Simulation summary

compound & case & method & remark & result \\
\hline
adlayer of MoCp on Mo(321) & cell cross-section 1.67 nm^2 & rev-vdW-DF2 & - & work function Φ at 2.4 nm⁻² 3.68 eV; adsorbate Bader charge, averaged over the adlayer, at 2.4 adsorbates/nm² -0.19 e; work function Φ at 3.6 nm⁻² 3.55 eV; adsorbate Bader charge, averaged over the adlayer, at 3.6 adsorbates/nm² -0.32 e; work function Φ at 4.2 nm⁻² 3.57 eV; adsorbate Bader charge, averaged over the adlayer, at 4.2 adsorbates/nm² -0.31 e \\
θ-CuAl$_2$(001) slab with Al termination and a CH adsorbate layer & cell cross-section 1.46 nm^2 & rev-vdW-DF2 & - & work function Φ at 0.7 nm⁻² 4.07 eV; adsorbate Bader charge, averaged over the adlayer, at 0.7 adsorbates/nm² -2.06 e \\
adlayer of TiCp on Si-terminated C49-TiSi2(021) (axes a < c < b) & cell cross-section 1.36 nm^2 & rev-vdW-DF2 & - & work function Φ at 2.9 nm⁻² 4.19 eV; adsorbate Bader charge, averaged over the adlayer, at 2.9 adsorbates/nm² 0.71 e \\
copper (111) surface, bare before adsorption, with 6.1 × 10¹⁴ Br atoms/cm² adsorbed & 0.66 nm^2 surface supercell & RPBE//r2SCAN+rVV10 & r2SCAN+rVV10 missed its lab check on level shifts & work function 4.86 eV; work function change relative to the unmodified surface 0.19 eV \\